Computed values

ZnO in the flat-layer P6_3/mmc-type hexagonal structure (planarity imposed), 33.3% of cation sites occupied by Mg, clamped to the wurtzite phase's (0001) plane at +2% biaxial strain, one quasi-random Zn32Mg16O48 cell
functional: r2SCAN+rVV10
remark: the same calculation in HSE06 missed its lab check
computed band-gap energy (counting any defect levels): 2.33 eV

isolated neutral N–Xe diatomic system, lowest electronic state found, head-on collision, by centre-of-mass energy
functional: scalar-relativistic r2SCAN
remark: not checked against measurements
classical turning point at 1000 eV: 0.460 Å
classical turning point at 3000 eV: 0.2939 Å

Ge4Se3S [P-1], arsenic substituting for selenium, an ordered alloy, on the 2i site with 3 Ge neighbours at a mean 2.57 Å
functional: r2SCAN+rVV10
Q_Bader(As), q = 0: -0.55 e
Q_Bader(As), q = -1: -0.62 e

clean Ge-terminated Si(001)-(2×1), reaction GeH4(g) → GeH3* + H* (dissociative adsorption) at the two atoms of one dimer (bare Ge and bare Ge), 2.36 nm² cell
functional: rev-vdW-DF2//r2SCAN+rVV10
remark: r2SCAN+rVV10 missed its lab check on barriers
activation barrier relative to the adsorbed state: 0.68 eV
ETS − E(separated reactants): 0.35 eV
reverse barrier: 1.77 eV
effective energy barrier (largest climb from any state to any later state on the path): 0.68 eV

Hf0.5Zr0.5O2:Al (6.25 cat%) in the monoclinic P21/c phase with compensating V_O on 1.56% of sites, clamped to the polar phase's (111) plane at +2% biaxial strain, in its own lowest orientation, one quasi-random Hf15Zr15Al2O63 cell
functional: r2SCAN+rVV10
mean Born dynamical charge of Al: 3.39 e
mean Born dynamical charge of Hf: 5.14 e
mean Born dynamical charge of Zr: 5.24 e
mean Born dynamical charge of O: -2.58 e

OH-terminated amorphous HfO2 (6.7 OH nm⁻²), surface O atom (bonded to H and Hf, and to Hf of the adsorbate; level with the adsorbate-free surface's top heavy atom; one of 2 alike) beside intact adsorbed HfI4, coverage 0.84 per nm²
functional: r2SCAN on r2SCAN+rVV10 geometries
remark: one small patch, and a learned potential made the glass
ground-state Bader charge of O: -1.30 e
Bader charge on core-ionised O, counting the hole's positive charge: -0.82 e

wurtzite Al0.75Sc0.25N with Mg on 2.08% of the cation sites and O on 2.08% of the anion sites, stress-free, one quasi-random Al35Sc12MgN47O cell
functional: r2SCAN+rVV10
remark: this method missed its lab check
thickness-extensional coupling factor squared, k_t²: 17.1 %

aqueous cleavage of the Ge-O bond of GeF3-OSiH3 (a cluster model of SiGe's oxide) by H2O2 (keeping its O-O bond), 3 further explicit waters, etchant at 1 mol/L, associative path
functional: ωB97M-V/SMD//B3LYP-D4
remark: this method missed its lab check
ΔE_elec of the reactant complex vs. separated reactants: -22.8 kJ/mol
electronic energy of INT1 (adduct) relative to the isolated reactants: -77.9 kJ/mol
electronic energy of transition state 2, where the germanium–oxygen bond forms, relative to infinitely separated reactants: -60.5 kJ/mol
ΔEel(separated reactants → adduct IM2): -85.1 kJ/mol
TS3 electronic energy (H transfer, vs. free reactants): -81.2 kJ/mol
electronic energy of INT3 (adduct) relative to the separated reactants: -93.1 kJ/mol

bare TiN(100) surface, MoF6 adsorbed on a full inhibitor layer of acetylacetone (enol) (bound by Hacac → C5H7O2* + ½ H2; 3.4 per nm²), 1.78 nm² cell
functional: rev-vdW-DF2//r2SCAN+rVV10
remark: not checked against measurements; its electronic state is in doubt; the adsorbed precursor is ionized, so this holds only at about one per cell
adsorption energy for molecular (undissociated) adsorption, negative if favorable: -1.72 eV

amorphous Ga-Zn oxide (Ga:Zn = 1:5), Ga atom (neighbours O at 1.81, 1.83, 1.88 and 1.92 Å; nearest metal Zn at 3.16 Å; 4.95 Å from the defect) at an O vacancy (charge +1; the missing O was bonded to 1 Ga and 3 Zn; nearest metals Zn at 1.4 Å, Zn at 2.1 Å, Zn at 2.2 Å, Ga at 2.3 Å and Zn at 3.4 Å)
functional: LAK on r2SCAN geometries
remark: a learned potential made the glass; this form is never the stable one in HSE06
s-projected atomic spin population (PAW sphere): 0.002 electrons
l = 1 projected spin population in the atom's PAW augmentation sphere: 0.003 electrons
d-projected spin population within the atomic PAW sphere: 0.001 electrons

SiCl3N(CH3)2 adsorbed on Si-terminated tetragonal WSi2(112)
functional: optB88-vdW//rev-vdW-DF2
remark: the same calculation in rev-vdW-DF2 missed its lab check
binding energy to the surface (negative if bound): -1.05 eV
formation energy with gas-phase CH4, NH3, SiH4, HCl and H2 molecules as reference: -2.27 eV

the gas-phase dissociation GaF3(NHMe2) → GaF3 + HNMe2
functional: ωB97M-V//ωB97X-D3(BJ)
remark: not checked against measurements
BDE at 0 K: 1.82 eV

wurtzite GaN with Ca on 16.7% of the cation sites and Ti on 16.7% of the cation sites, stress-free, one quasi-random Ga32Ca8Ti8N48 cell, single domain
functional: r2SCAN
remark: not checked against measurements
stiffness coefficient C11: 259 GPa
stiffness coefficient C12: 125 GPa
stiffness coefficient C13: 106 GPa
stiffness coefficient C33: 240 GPa
stiffness coefficient C44: 69 GPa

bare Mo(110), surface Mo atom (bonded to 10 Mo, and to F of the adsorbate; 0.1 Å above the adsorbate-free surface's top heavy atom; one of 3 alike) beside intact adsorbed SiF4, coverage 0.89 per nm²
functional: r2SCAN+rVV10
remark: at best metastable, as a reacted form is lower
smallest bond length d(Mo–Mo): 2.68 Å
max. Mo-Mo bond distance: 3.24 Å
surface–adsorbate Mo–F bond length: 2.19 Å

BO* → B* + O* on Al/Sc-terminated Al3Sc(111)
functional: optB88-vdW//rev-vdW-DF2
remark: not checked against measurements; the surface itself rearranges; an adsorbed atom has sunk below the surface
energy change of the surface reaction, each species adsorbed on its own: -0.91 eV

wurtzite Al0.83Sc0.17N with Y on 12.5% of the cation sites, stress-free, one quasi-random Al34Sc8Y6N48 cell
functional: LDA
remark: not checked against measurements
cell parameter a: 3.260 Å
c-axis lattice constant: 4.983 Å